Calculations on the reaction [C4H9O3P]H* + Hf(OtBu)4 → [C4H9O3P]Hf(OtBu)3* + tBuOH (Hf(OtBu)4 = tetrakis(tert-butoxo)hafnium) at a full inhibitor layer of butylphosphonic acid (bound by BuPO3H2 + OH* → PC4H10O3* + H2O; 3.4 per nm²) on a-SiO2 with a surface OH coverage of 4.1 per nm² (1.45 nm² slab cell, gas phase at 10 Pa) with transition-state theory on optB88-vdW//r2SCAN+rVV10 (remark: not checked against measurements; a chelated product may be lower; crowded by its periodic images; from a constrained structure, not a true saddle; one patch of a glass that a learned potential made; the slab has a lower form; the top may be a constrained point on the way into the layer; with estimated vibrations) yield a log10 of the net rate per site in s⁻¹, ignoring competing reactions (150 °C) of 2.0, a log10 of the net rate per site in s⁻¹, ignoring competing reactions (250 °C) of 0.0 and a log10 of the net rate per site in s⁻¹, ignoring competing reactions (350 °C) of -1.3.